DFT results

An O atom (bonded to 3 In and 1 Zn at 2.01 to 2.23 Å) in InGaZnO$_4$ (amorphous, quench rate = 3 K/ps) (defect-free, quenched sample 6) was studied in HSE06 on r2SCAN geometries (remark: such values missed their lab check; a learned potential made the glass), where its ¹⁷O quadrupole coupling constant (C_Q) equals 2.54 MHz.
An O atom (bonded to 3 In and 1 Zn; 3.50 Å from the defect) at interstitial H (charge -1; as H on metal; nearest metals Zn at 1.6 Å, Zn at 2.2 Å, Zn at 2.7 Å, In at 2.8 Å and Zn at 3.0 Å) in amorphous ternary oxide containing indium and zinc in a mole ratio of 2 to 1 was studied in HSE06 on r2SCAN geometries (remark: such values missed their lab check; a learned potential made the glass; usually not the lowest form at this charge; includes a lasting rearrangement of the glass; the sign means little, as η is near 1), where its ¹⁷O quadrupole coupling constant (C_Q) equals -2.68 MHz.